DFT results

formula & system & method & remark & transition-state energy referenced to the vapor-phase reactant [eV] \\
\hline
Al(C$_2$H$_5$)$_3$* → Al(C$_2$H$_5$)$_2$* + C$_2$H$_5$* on F-precovered (9.9 nm⁻²) Al/Rh-terminated RhAl(110) & 1.01 nm² of surface per periodic cell & rev-vdW-DF2 & this method missed its lab check on clean surfaces' barriers; the layer has a lower arrangement that the search missed; the surface itself rearranges; counts from the reactant's rearranged layer; the top may be too high, as its layer is in a higher form than the reactant's; the search may have missed a lower arrangement of the layer; may include a further rebuilding of the surface; any barrier to entering the layer is left out & -2.15 \\